First-principles data

At the r2SCAN+rVV10 with HSE06 band edges level, P21/c Bi2O3(10-1) on Fd-3m Si(100) shows a valence band offset (Bi$_2$O$_3$ relative to Si) of -1.55 eV. According to r2SCAN+rVV10 with dielectric-dependent hybrid r2SCAN band edges, cubic CuI(110) deposited on tetragonal InGaAs$_2$(100) [zincblende (110)] (remark: not checked against measurements) has a valence band offset (CuI relative to InGaAs$_2$) of -0.51 eV and a conduction band offset (CuI relative to InGaAs$_2$) of 1.83 eV. According to r2SCAN+rVV10, F-43m InP(100) on P-4m2 AlInAs2(001) [zincblende (100)], fit 4 (remark: not checked against measurements) has a valence band offset (InP relative to AlInAs$_2$) of -0.19 eV and a conduction band offset (InP relative to AlInAs$_2$) of -0.27 eV. According to r2SCAN+rVV10 with HSE06 band edges, tetragonal MgSiAs$_2$(101) deposited on tetragonal CdGeAs$_2$(101), fit 2 (remark: not checked against measurements) has a valence band offset (MgSiAs$_2$ relative to CdGeAs$_2$) of -0.67 eV and a conduction band offset (MgSiAs$_2$ relative to CdGeAs$_2$) of 0.63 eV. According to r2SCAN+rVV10 with dielectric-dependent hybrid r2SCAN band edges, cubic Ge(110) deposited on tetragonal InGaP$_2$(112) [zincblende (110)], fit 2 (remark: not checked against measurements) has a valence band offset (Ge relative to InGaP$_2$) of 0.96 eV and a conduction band offset (Ge relative to InGaP$_2$) of -0.32 eV. At the r2SCAN+rVV10 with HSE06 band edges level, P4/nmm NdOBr(001) on Fd-3m ZnGa2O4(100) (remark: 4f levels left out) shows a valence band offset (NdOBr relative to ZnGa$_2$O$_4$) of 1.13 eV and a conduction band offset (NdOBr relative to ZnGa$_2$O$_4$) of 2.21 eV. At the r2SCAN+rVV10 with dielectric-dependent hybrid r2SCAN band edges level, tetragonal InGaAs$_2$(100) [zincblende (110)] deposited on tetragonal AlInAs$_2$(112) [zincblende (110)], fit 4 (remark: not checked against measurements) shows a valence band offset (InGaAs$_2$ relative to AlInAs$_2$) of 0.34 eV and a conduction band offset (InGaAs$_2$ relative to AlInAs$_2$) of -0.67 eV. According to r2SCAN+rVV10 with HSE06 band edges, cubic SiGe(110) deposited on hexagonal NaO(10$\bar{1}$0) has a valence band offset (SiGe relative to NaO) of 2.41 eV and a conduction band offset (SiGe relative to NaO) of -0.56 eV. At the r2SCAN+rVV10 with HSE06 band edges level, tetragonal Cu$_2$WS$_4$(001) deposited on NaCl-type TbN(100) (remark: 4f levels left out) shows a valence band offset (Cu$_2$WS$_4$ relative to TbN) of -1.63 eV and a conduction band offset (Cu$_2$WS$_4$ relative to TbN) of -0.06 eV. At the r2SCAN+rVV10 with HSE06 band edges level, cubic TiNiSn(110) deposited on trigonal BaMg$_2$Sb$_2$(0001) shows a valence band offset (TiNiSn relative to BaMg$_2$Sb$_2$) of 0.36 eV and a conduction band offset (TiNiSn relative to BaMg$_2$Sb$_2$) of -0.21 eV. At the r2SCAN+rVV10 with HSE06 band edges level, cubic GaP(110) deposited on cubic GeTe(100) shows a valence band offset (GaP relative to GeTe) of -1.16 eV and a conduction band offset (GaP relative to GeTe) of 0.77 eV. At the r2SCAN+rVV10 with dielectric-dependent hybrid r2SCAN band edges level, cubic CdS(100) deposited on tetragonal CdGeAs$_2$(100), fit 3 (remark: not checked against measurements) shows a valence band offset (CdS relative to CdGeAs$_2$) of -2.01 eV and a conduction band offset (CdS relative to CdGeAs$_2$) of 0.14 eV.